## K2Pt(H2O2)(CN)4 (No. 15)
r2SCAN results
energy offset between the first and second valence bands: 1.69 eV

## YSnF7 (No. 14)
r2SCAN results
energy offset between the first and second valence bands: 0.00 eV

## CdZnSi2P4 (I-4)
r2SCAN results
energy offset between the first and second valence bands: 0.04 eV

## CaNdInBr6 (No. 163)
r2SCAN+rVV10 results
energy offset between the first and second valence bands: 0.37 eV

## Ca4Sb2Te (No. 122)
r2SCAN+rVV10 results
energy offset between the first and second valence bands: 0.00 eV

## SrCaGe (No. 62)
r2SCAN results
energy offset between the first and second valence bands: 0.00 eV

## Cd(OH)2 (Cm)
r2SCAN results
energy offset between the first and second valence bands: 0.00 eV

## RbY(NH2)4 (No. 15)
r2SCAN results
energy offset between the first and second valence bands: 0.00 eV

## CsTmZnSe3 (Cmcm)
r2SCAN+rVV10 results
energy offset between the first and second valence bands: 0.08 eV

## lithium peroxide (No. 12)
r2SCAN results
energy offset between the first and second valence bands: 0.65 eV

## PbIn2Br4 (No. 12)
r2SCAN+rVV10 results
energy offset between the first and second valence bands: 0.97 eV

## CaGa2GeO6 (No. 15)
r2SCAN results
energy offset between the first and second valence bands: 0.00 eV